Calculated properties

Compound; Space group; Case; Theory; Result
LiIn3P2Te2; P-4m2; -; vdW-DF3-opt1; computed Eg 0.64 eV
KBa2BiO5; Immm; -0.5% biaxial strain in the (010) plane; DFT (PBEsol); computed lowest direct bandgap 1.626 eV
CaCdOS; P63mc; +1% uniaxial strain parallel to [0001]; HSE06 hybrid DFT; "a 3.839 Å; lattice constant c 12.43 Å; theoretical density 4.197 g/cm^3; average nearest-neighbor distance 2.289 Å; shortest bond length from Ca to its first coordination sphere 2.340 Å; distance from calcium to the furthest atom in its first coordination sphere 2.340 Å"
In5Ga2PSb6; R3m; +2% biaxial strain in the (0001) plane; MACE-MPA-0+D3(BJ) (machine-learned potential); "energy difference ΔE with respect to the unstrained lattice 7.148 meV per atom; mean in-plane normal stress in the tension-positive convention 1.778 GPa"